{"compound": "added argon atom in amorphous Ti37Al27C36", "system": "in one cell, at the highest saddle of the easiest endless path, with nearby atoms Al 2.55, Al 2.60, Al 2.65, Al 2.85, Al 3.07, Al 3.11, Al 3.22, Ti 3.45, Ti 3.56 Å away", "method": "DFT (r2SCAN)", "remark": "a learned potential made the glass; no mode is imaginary here, as the unstable one also moves the host", "vibrational frequency of Ar in the fixed host (lowest of three modes) [cm⁻¹]": 117, "vibrational frequency of Ar in the fixed host (middle of three modes) [cm⁻¹]": 197, "vibrational frequency of Ar in the fixed host (highest of three modes) [cm⁻¹]": 240}